First-principles data

Q: What does PET-OMat-S (machine-learned potential) give for CrHfWN3 (P3m1) (on the lattice of CrTiWN3) (remark: without LO-TO splitting)?
A: The highest-frequency Γ mode without LO–TO splitting is 678 cm-1.

Q: What does r2SCAN give for hexagonal GaMgPd2 (#194)?
A: The volume per atom is 17 Å3/atom.

Q: What does r2SCAN give for monoclinic AlAuS2 (#15) (biaxial ε∥ = -0.75%, (001) plane)?
A: The low-frequency dielectric constant is 11.

Q: What does PBEsol give for RbTlIn2Cl4 (P2/m) (+2.4% biaxial strain in the (010) plane) (remark: without LO-TO splitting)?
A: The highest-frequency Γ mode without LO–TO splitting is 150 cm-1.

Task: estimate the r2SCAN result for trigonal CdLiRbS2 (#156).
Answer: orientationally averaged effective hole mass (harmonic average) 0.778 m_e

Task: estimate the MACE-MPA-0 (machine-learned potential) result for SrFePtP2 (I-4m2).
Answer: lowest optical-branch frequency at the BZ center (negative for an imaginary mode) 82.22 cm-1

Q: What does HSE06 give for cubic Au3Pt (#221) (keeping the PtPd3 lattice) (remark: without LO-TO splitting)?
A: The highest-frequency Γ mode without LO–TO splitting is 213 cm-1.

Task: estimate the r2SCAN result for rhombohedral CuLuO2 (#166) (biaxial ε∥ = -1%, (10-10) plane) (remark: without LO-TO splitting).
Answer: highest-frequency Γ mode without LO–TO splitting 708 cm-1

Task: estimate the r²SCAN+rVV10 result for tetragonal Ba5Se4Te (#87).
Answer: orientationally averaged effective hole mass (harmonic average) 0.504 m_e

Q: What does HSE06 give for tetragonal AgCu2Zn (#123) (keeping the Pd2AgZn lattice)?
A: The N(E) within ~0.2 eV of EF is 0.280 states/eV per atom and the mean Fermi speed is 10.93 10⁵ m/s.

Task: estimate the r2SCAN result for tetragonal NiPdSn4 (#123) (at p = 2 GPa).
Answer: lowest optical-branch frequency at the BZ center (negative for an imaginary mode) 77.45 cm-1

Q: What does PBEsol give for BiGaWO6 (P312)?
A: The mean electronic dielectric constant ε∞ is 6.515, the mean long-wavelength refractive index is 2.552 and the refractive index difference ne − no is 0.038.

Task: estimate the PET-OMat-S+D3(BJ) (machine-learned potential) result for tetragonal mercurous fluoride (#139).
Answer: lowest optical-branch frequency at the BZ center (negative for an imaginary mode) 40.05 cm-1

Q: What does PBEsol give for AuMnS2 (R-3m)?
A: The bulk modulus B0 is 109 GPa.

Task: estimate the PET-OMat-S+D3(BJ) (machine-learned potential) result for monoclinic Ba3Bi2In2S10Sr (#8).
Answer: bulk modulus B0 44 GPa

Task: estimate the PBEsol result for orthorhombic copper antimony ditelluride (#62) (remark: doubtful).
Answer: low-frequency dielectric constant 47